Simulation summary

orthorhombic intermetallic Zr4Cr2Ti5Mn (Amm2, orthorhombic) by r²SCAN (remark: doubtful: it includes the strain energy of another functional's geometry) → energy of mixing from Zr2CrMn3 and Zr2CrTi3 in the P63/mmc structure 25.38 meV/atom